Simulation summary

Cd substituting for Zn (site 2 of 3) in Sr2AuZn4Sn3 (C222) (1 in 12) was studied in PET-OMat-S (machine-learned potential), where its ΔE_sub equals 0.10 eV. Within DFT (r2SCAN), the Pt(Cu) defect (next to 6 Ag and 6 Cu) in rhombohedral intermetallic Ag2Cu7 (R-3) (1 in every 28 substituted) is found to have a ΔE_sub of -0.37 eV. Within r2SCAN+D3(BJ)-ATM, I substituting for Te in Zn4Se3Te (Pmm2) (1 in 4) is found to have a ΔE_sub of 0.95 eV. Within hybrid DFT (HSE06), the Nb(Hf) defect in hexagonal HfB2 (1 in every 8 substituted) is found to have a ΔE_sub of 0.82 eV. Within MACE-MPA-0 (machine-learned potential), Sn substituting for P (next to 4 In) in In7AlP2Sb6 (Pm) (1 in 4) is found to have a ΔE_sub of 0.31 eV. Within hybrid DFT (HSE06), the Sb(P) defect in monoclinic Sr4PSe2 (P21/m) (1 in every 4 substituted) is found to have a ΔE_sub of -0.30 eV. Within r2SCAN+D3(BJ)+SOC, the As(Cu) defect in stannite-type Cu2ZnSnS4 (1 in every 10 substituted) (remark: doubtful: it includes the strain energy of another functional's geometry) is found to have a ΔE_sub of 3.20 eV. The S(As) defect (site 1 of 5) in rhombohedral In2Al5P2As5 (R3m) (1 in every 20 substituted) was studied in r2SCAN+D3(BJ), where its ΔE_sub equals 0.26 eV. The Te(Sb) defect (site 1 of 2) in monoclinic ordered AlAs0.6Sb0.4 (Cm) (1 in every 6 substituted) was studied in DFT (r2SCAN), where its ΔE_sub equals 0.58 eV. Within vdW-DF-C09, the Ni(Pd) defect in tetragonal intermetallic Y3PdAg2 (P4/mmm) (1 in every 4 substituted) (remark: doubtful: it includes the strain energy of another functional's geometry) is found to have a ΔE_sub of 1.09 eV. Within DFT-PBEsol, the Cu(Ni) defect (next to 3 Sb) in hexagonal La2Ni2SbP (P-6m2) (1 in every 8 substituted) is found to have a ΔE_sub of 0.29 eV. Within DFT (LDA), the P(Se) defect in rhombohedral Sb2Se2Te (R-3m) (1 in every 14 substituted) (remark: doubtful: it includes the strain energy of another functional's geometry) is found to have a ΔE_sub of 1.07 eV. The Ni(Si) defect (next to 3 Ru, 4 Sc and 2 Ti) in monoclinic Sc2TiRu3Si3 (scandium titanium ruthenium silicide) (Cm) (1 in every 9 substituted) was studied in hybrid DFT (HSE06), where its ΔE_sub equals 1.37 eV. The Ca(Ta) defect in trirutile-type NiTa2O6 (1 in every 8 substituted) was studied in r2SCAN+rVV10 (remark: doubtful: it includes the strain energy of another functional's geometry), where its ΔE_sub equals 5.94 eV. The Ta(Sc) defect in hexagonal delafossite ScCuO2 (1 in every 8 substituted) was studied in DFT-PBEsol, where its ΔE_sub equals 3.62 eV. The Mg(Cu) defect (site 1 of 2) in orthorhombic Cu2ZnSnO4 (copper zinc tin oxide) (Pmm2) (1 in every 8 substituted) was studied in r2SCAN+D3(BJ)-ATM, where its ΔE_sub equals -4.19 eV.